Simulation summary

With DFT-PBEsol, we obtain for Pd8AuSn2 (No. 71) a V/N of 16.2 Å^3/atom.